Computed values

At the LAK on r²SCAN geometries level, an In atom (bonded to 5 O at 2.05 to 2.25 Å) in indium zinc oxide (amorphous, 2 In per 1 Zn) (defect-free, quenched sample 6) (remark: such values missed their lab check, which had only other elements; a learned potential made the glass) shows a quadrupole coupling C_Q of ¹¹⁵In of -197 MHz. At the LAK on r²SCAN geometries level, an In atom (bonded to 6 O; 3.94 Å from the defect) at two interstitial H from a split H2 (charge 0; as one H on metal and a hydroxyl; the metals nearest to either H are In at 1.8 Å, Ga at 2.6 Å, In at 2.7 Å, In at 2.7 Å and In at 2.8 Å) in indium gallium oxide (amorphous, 2 In per 1 Ga) (remark: such values missed their lab check, which had only other elements; a learned potential made the glass) shows a quadrupole coupling C_Q of ¹¹⁵In of 236 MHz.